DFT results

When the reaction Ru(chd)(CO)3 → Ru(chd)(CO)2* + CO (Ru(chd)(CO)3 = tricarbonyl(1,3-cyclohexadiene)ruthenium) at a full inhibitor layer of butanal (bound by butanal → C4H8O*; 0.9 per nm²) on amorphous Si3N4 with 4.3 NH2 and 4.3 NH per nm² (1.16 nm² cell) is calculated with r2SCAN+rVV10 (remark: an unconfirmed saddle; one patch of a glass that a learned potential made; the slab has a lower form), the d_TS(Ru–N), reacting atoms is 2.89 Å and the d_TS(Ru–C), reacting atoms is 2.45 Å.